compound, symmetry, system, functional, conduction band minimum below the vacuum level [eV], experimental value
β-silicon nitride, P6_3/m, "(0001)-oriented surface, 5.9 Å thick film", GGA-PBEsol, 4.0, Si3N4 (amorphous): electron affinity = 2.1 eV